Calculated properties

PBEsol on HSE06 geometries gives a missing aluminum atom in alpha-alumina [R-3c, rhombohedral] (charge +2, spin 3/2, about C1 symmetry, nucleus: O with 4 Al at 1.86 to 1.98 Å, 2.3 Å from the atom with the most spin) (remark: a lower, rearranged state exists; the state is in doubt) a ¹⁷O isotropic hyperfine coupling constant of -6.04 MHz, an electron–nuclear dipolar coupling constant T for ¹⁷O (A∥ = A_iso + 2T) of -7.68 MHz, a CQ(¹⁷O) of 2.95 MHz and an integrated spin magnetization in the atom's Voronoi volume of 0.140 electrons.
HSE06-D3(BJ)//r2SCAN+rVV10 gives the reaction H2O(g) + H* → OH* + H2(g) (exchange with a surface group; the molecule's H atom bonds to the surface group's H atom, and the rest of the molecule stays on the surface) at a surface Ga atom on otherwise clean GaN(11-20) (1.14 nm² cell) (remark: not checked against measurements) a reactant Ead (negative for exothermic adsorption) of -1.68 eV, a net energy change from isolated reactants to isolated products of -0.43 eV, a ΔE (separated reactants → adsorbed products, before desorption) of -0.61 eV and a volatile by-product desorption energy of 0.18 eV.
r2SCAN+rVV10 predicts that the etch step (*Si)SiF3 + H2O(g) → *SiH + SiF3(OH)(g) (H2O breaking the last Si-Si back bond; once the site has reacted with 2 F2) on Si(111), with one F on each top Si atom (1.15 nm² cell) (remark: an adsorbed atom starts beneath the surface; other bonds change too) has a ΔZPE‡ (relative to the adsorbed state) of 0.05 eV and a zero-point vibrational energy (ZPVE) contribution to the transition state energy relative to isolated reactants of 0.13 eV.
PBE0-D3(BJ)//ωB97X-D3(BJ) predicts that the gas-phase ion-pair process e⁻ + Sn(SH)4 → Sn(SH)3⁺ + SH⁻ + e⁻ (remark: not checked against measurements) has a thermodynamic threshold (T = 0 K) of 7.85 eV.